First-principles data

ferroelectric orthorhombic ZrO<sub>2</sub>(100)/Ba<sub>3</sub>SiO<sub>5</sub>(001) junction by r²SCAN+rVV10 with HSE06 band edges → valence-band offset (film minus the substrate) -2.23 eV, conduction-band offset (film minus the substrate) -1.67 eV
CaO(100)/CdTe(110) junction, coincidence cell 2 by r²SCAN+rVV10 with HSE06 band edges → valence-band offset (film minus the substrate) -0.831 eV, conduction-band offset (film minus the substrate) 3.19 eV